{"formula": "OH-terminated amorphous Ta2O5 (4.7 OH nm⁻²)", "case": "reaction [C4H9O3P]H* + MoO2Cl2 → [C4H9O3P]MoO2Cl* + HCl at a full inhibitor layer of butylphosphonic acid (bound by BuPO3H2 + OH* → PC4H10O3* + H2O; 4.7 per nm²), 1.27 nm² supercell, gas pressure 10 Pa", "xc": "transition-state theory on rev-vdW-DF2//r2SCAN+rVV10", "remark": "not checked against measurements; one patch of a glass that a learned potential made; the slab has a lower form; with estimated vibrations", "base-10 logarithm of the per-site net rate in s⁻¹ at 250 °C, assuming no competing reactions": -8.9, "base-10 logarithm of the per-site net rate in s⁻¹ at 400 °C, assuming no competing reactions": -7.0, "base-10 logarithm of the per-site net rate in s⁻¹ at 550 °C, assuming no competing reactions": -5.7}
{"formula": "the gas-phase dissociative ionization e⁻ + HfCp2Me2 → HfCpMe2⁺ + Cp + 2 e⁻", "xc": "PBE0-D3(BJ)//ωB97X-D3(BJ)", "remark": "not checked against measurements", "thermochemical threshold at 0 K [eV]": 10.25}
{"formula": "a 6-atom Al cluster on a free monolayer of MoS2, with one top S in 16 missing", "case": "unreacted with the surface", "xc": "rev-vdW-DF2", "remark": "the same calculation in r2SCAN+rVV10 missed its lab check; the flat form isn't level", "energy of the heaped or upright form less the flat-lying form [eV]": -0.01}
{"formula": "e + SiHClBrI → Cl + SiHBrI+ + 2e (dissociative ionization, gas phase)", "xc": "r2SCAN-D4//ωB97X-D3(BJ)", "remark": "not checked against measurements", "thermochemical threshold at 0 K [eV]": 12.02}